First-principles data

Within HSE06 at r²SCAN's lattice, lithium substituting for gallium (Li_Ga) in monoclinic gallium oxide (charge -2, at a 6-fold site of Ga, Cs symmetry) is found to have a mean distance from Li to 3 O neighbours (for the defect's Li) of 2.006 Å.